Simulation summary

## a-SiO2 functionalized with OH at 4.1 groups/nm², Zr atom (in C2H6NZr; bonded to N, and to 4 O of the surface) of the adsorbed product of the step O-H* + (O)2Zr(NMe2)2* → (O)3Zr(NMe2)* + HNMe2 (earlier: Zr(NMe2)4 binds at O-H and loses NMe2 as HNMe2, then the grafted group loses NMe2 as HNMe2 to another O-H), 0.69 nm⁻² coverage
HSE06 ΔSCF on r2SCAN+rVV10 geometries results
remark: not checked against measurements; one small patch, and a learned potential made the glass; the surface is metastable, as it has a lower form; the product may have lower forms; less sure for a transition metal in a compound
core-level Zr 3d5/2 binding-energy shift (relative to Zr bonded to 4 N in gaseous Zr(NMe2)4): 2.56 eV

## hydroxylated m-ZrO2(-111) slab with 4.5 bridge-bonded OH per nm² of surface, surface Zr atom (bonded to 7 O, and to O of the adsorbate; 1.7 Å below the adsorbate-free surface's top heavy atom) beside intact adsorbed Si(nPr)(OMe)3, 0.75 nm⁻² coverage
HSE06 ΔSCF on r2SCAN+rVV10 geometries results
remark: its lab check passed, but had no case like this; a bond of the surface opens; less sure for a transition metal in a compound
core-level Zr 3d5/2 binding-energy shift (relative to the substrate's own line): 0.35 eV